Calculated properties

* AgCr2Se4 [R-3m], (02-27)-oriented surface: r2SCAN electron work function 5.57 eV